Simulation summary

Q: What does MACE-MPA-0 (machine-learned potential) give for ordered Si1.5Ge0.5C (C2221, #20)?
A: The formation energy is 0.2 eV per atom.

Q: What does SevenNet-0 (machine-learned potential) give for SnO (Cmc21, #36) (remark: doubtful: it includes the strain energy of another functional's geometry)?
A: The formation energy is -1.2 eV per atom.
In experiments on SnO (P4/nmm), the formation enthalpy is -285.8 kJ/mol (298 K).